Calculated properties

DFT-HSE06 gives Ge1 O6 Ta1 Y1 in P-31m an energy of formation of -2.8 eV/atom. PET-OMat-S (machine-learned potential) predicts that Au3 Mn2 Pd1 in Cmmm (remark: doubtful: it relaxed to a cell whose proportions differ from the given one's by over 8%) has a volume of 16 Å³/atom. HSE06+D3(BJ) predicts that Ga2 S1 Sb2 Se5 in P-3m1 has a density of states within about 0.2 eV of the Fermi level of 0.095 states/eV per atom. HISS+SOC gives Ag2 Sn5 in C2/m a calculated band gap of 0.0 eV.